| compound | symmetry | method | formation energy from the elements [eV per atom] | observed |
|---|---|---|---|---|
| lithium iron oxide (Li7Fe9O16) | #2 | r²SCAN+U | -1.86 | - |
| Be10O7N2 | #160 | PBE | -2.26 | - |
| potassium barium chromium telluride (KBa2CrTe5) | #63 | r²SCAN+rVV10 | -1.27 | - |
| tin sulfide (SnS2) | #227 | r2SCAN | -0.49 | SnS2 (P-3m1): formation enthalpy = -153.6 kJ/mol (298 K) |
| Rh5Sn3 | P63/mcm | PBE | -0.26 | - |
| CoThI6 | R-3 | r²SCAN+U+rVV10 | -0.90 | - |
| Cs2SbCl6 | #225 | r²SCAN+rVV10 | -1.70 | - |
| Fe3(HPO4)2(OH)5·2H2O | #8 | r²SCAN+U+rVV10 | -1.55 | - |